Simulation summary

a-InGaZnO₄ at a low density of 5.53 g/cm³, O atom (bonded to 1 In and 2 Ga; 3.21 Å from the defect) at interstitial H (charge -1; as H on metal; nearest metals In at 1.8 Å, In at 2.1 Å, Zn at 2.9 Å, In at 3.4 Å and In at 3.5 Å)
functional: r2SCAN
remark: not checked against measurements; a learned potential made the glass; usually not the lowest form at this charge; without the cell's charged background, about 0.2 eV higher per unit of positive charge; with the core hole its sign may differ
initial-state O 1s core-level binding energy shift relative to the O average in the defect-free film: -0.05 eV
ΔEB(O 1s, initial state) with respect to the same site in the defect-free cell: -0.11 eV